- reaction Rh(cod)(Cp)* → Rh(Cp)* + cod* on Rh(100), cod: 1,5-cyclooctadiene: rev-vdW-DF2 (remark: this method missed its lab check; a much lower path may exist; DFT didn't follow the whole path) activation energy from the adsorbed reactant 2.18 eV, TS energy vs. gas-phase reactant 0.20 eV